Li4La5C2 (lithium lanthanum carbide) (I4/mmm, no. 139) | r2SCAN+rVV10 | crystal density 4.68 g/cm3 | cohesive energy (E_coh) 3.81 eV atom⁻¹
LaSeCl (P-62m, no. 189) | PBE | crystal density 5.19 g/cm3 | E_hull (compound itself excluded from the hull) 143 meV per atom | cohesive energy (E_coh) 4.85 eV atom⁻¹
ScMnCo4 intermetallic (Cmmm, no. 65) | r2SCAN | crystal density 6.84 g/cm3 | E_hull (compound itself excluded from the hull) 112 meV per atom | cohesive energy (E_coh) 4.48 eV atom⁻¹ | total DOS at the Fermi energy 0.70 per eV per atom
Na2MnF4 (P-3) | r2SCAN | crystal density 3.11 g/cm3 | E_hull (compound itself excluded from the hull) 36 meV per atom | cohesive energy (E_coh) 4.17 eV atom⁻¹